| formula | symmetry | case | functional | remark | result |
|---|---|---|---|---|---|
| Br2CdI2Pb | C2/m | 2D sheet, 1 ML | r²SCAN+D3(BJ) | - | average nearest-neighbour interatomic distance 2.925 Å; vertical distance between the top and bottom atoms 3.590 Å; lattice parameter along the a axis 4.304 Å; b 7.555 Å |
| AuCsPRb | Ama2 | - | DFT (PBEsol) | - | hole effective mass mh* harmonically averaged over directions 1.526 m₀; Voigt–Reuss–Hill shear modulus 7.03 GPa; E_Hill 18.89 GPa; Voigt-Reuss-Hill Poisson ratio ν_VRH 0.344; polycrystalline longitudinal sound velocity 2.256 km s⁻¹ |
| AlC2Nb4P | P-6m2 | (11-20) surface, 4.8-Å-thick slab | hybrid DFT (HSE06) | - | theoretical band-gap energy 0.00 eV |
| AgRuScZr | P4mm | - | DFT (PBEsol) | without LO-TO splitting | highest optical phonon frequency at Γ 252 1/cm |